DFT results

[DFT-HSE06] c-elemental silicon, carbon–nitrogen defect pair (C(Si)–N(i)), charge 0, spin 1/2, about C1 symmetry, nucleus: Si with 1 N at 1.79 Å and 3 Si at 2.33 to 2.45 Å, 3.05 Å from the atom with the most spin (remark: the isotropic part lacks core polarization): ²⁹Si A-tensor principal component of least magnitude = -50.5 MHz, ²⁹Si hyperfine parameter A2 (principal values ordered by magnitude) = -51.3 MHz, largest-magnitude principal component of A(²⁹Si) = -56.1 MHz